DFT results

Formula  Space group  Case  Method  Result
Sr2PdCoSi2  No. 115  -  DFT (PBEsol)  formation energy per atom -0.5 eV atom⁻¹
YLuAl2O6  No. 164  in the unit cell of YLuSc2O6  hybrid DFT (HSE06)  mean nearest-neighbour (NN) spacing 2.040 Å; average nearest-neighbor distance at the 5-coordinate Al site 2.002 Å